At the LDA level, LaYGeI$_2$ in P2/m (remark: doubtful: it includes the strain energy of another functional's geometry) shows a mixing energy relative to La$_2$GeI$_2$ and Y$_2$GeI$_2$ in the R-3m structure of 11.20 meV per atom.